DFT results

near-interface Ga vacancy, Al2O3 on As-terminated (001) In0.5Ga0.5As, 8.4 Å into the In0.5Ga0.5As from interface 2, the lower As-terminated (001) face of In0.5Ga0.5As against Al2O3, at a site bonded to 4 As by HSE06 (remark: one site in one model; one charge is only metastable; the defect moves or rebonds away from this site; this method missed its lab check) → (0/-1) charge transition level above the VBM of In0.5Ga0.5As 0.66 eV, CTL (0/-1) depth below the In0.5Ga0.5As CBM -0.14 eV, E(0/-1) − EV, with EV of amorphous Al2O3 4.25 eV, (0/-1) charge transition level below the CBM of amorphous Al2O3 1.19 eV